{"formula": "YAlNAs", "sg": "P3m1", "xc": "r2SCAN", "volume [Å3/atom]": 20}
{"formula": "GaAl2As3", "sg": "P3m1", "xc": "PET-OMAD-S (machine-learned potential)", "directionally averaged lattice thermal conductivity κL at 300 K [W/m·K]": 34.36, "in-plane (⊥ c) lattice thermal conductivity at 300 K [W/m·K]": 36.45, "c-axis lattice thermal conductivity at 300 K [W/m·K]": 30.18, "directionally averaged lattice thermal conductivity at 300 K without isotope scattering [W/m·K]": 34.67}
{"formula": "TiIn3N4", "sg": "Pm-3m", "xc": "PBE", "remark": "doubtful: it includes the strain energy of another functional's geometry", "heat of formation [eV atom⁻¹]": 0.1}
{"formula": "BeCdSSe", "sg": "P3m1", "xc": "PBEsol", "volume [Å3/atom]": 21}
{"formula": "CuRu3Al2", "sg": "P-3m1", "case": "on the lattice of NbRu3Al2", "xc": "PW91", "average DOS within approximately ±0.2 eV of the Fermi level [states/eV per atom]": 1.257}
{"formula": "Ta2PtAl5", "sg": "P4/mmm", "xc": "PBEsol", "heat of formation [eV atom⁻¹]": -0.3}
{"formula": "LaOCl", "sg": "P4/nmm", "case": "at 3 GPa", "xc": "PBEsol", "remark": "doubtful", "hole effective mass (harmonic mean over directions) [m0]": 1.435}
{"formula": "BGaP2", "sg": "P-4m2", "xc": "PBEsol", "remark": "without LO-TO splitting", "highest-frequency Γ mode without LO–TO splitting [cm^-1]": 676}